Formula	System	Method	Remark	Result
slab model of the tetragonal ZrO$_{2}$ (110) surface (P42/nmc, free-standing, 6 cation layers)	each surface loses 1 O per 26 Å² cell and gains 2 Cl per O lost, hkl referred to a 3.6 × 3.6 × 5.2 Å cell	r²SCAN on r²SCAN+rVV10 geometries	not checked against measurements; the bare film is only metastable; it may have no barrier to the lower form; only metastable	total-energy change per oxygen atom of the bare film replaced by 2 Cl, with uptake of HCl and release of H$_{2}$O (exothermic if negative) -1.246 eV
freestanding HfO$_{2}$ membrane with (100) faces and 6 cation layers, derived from the antipolar orthorhombic Pbca polymorph	indexed with a = 10.0 Å, b = 5.2 Å, c = 5.0 Å, coverage of 2 H$_{2}$O per 26 Å² on each surface	one-shot HSE06 on r²SCAN+rVV10 orbitals and geometries	the same calculation in r2SCAN+rVV10 missed its lab check; the bare film is only metastable	ΔE per adsorbed H$_{2}$O with respect to the clean film (negative when adsorption is favored) -1.631 eV
Pca2_1 Hf$_{0.5}$Zr$_{0.5}$O$_{2}$ (101) slab in vacuum (12 cation layers)	c as the polar axis, Hf and Zr alternating plane by plane, 1 by 2 supercell of area 74 Å² with 1 O²⁻ shifted to its positive face from its negative face	r²SCAN+rVV10	not checked against measurements; the bare film is only metastable	per-pair energy of adding charges to the surfaces of the bare film (negative means energetically favourable) -2.413 eV; ΔIP vs. bare film (bulk VBM reference, mean of both surfaces) -0.08 eV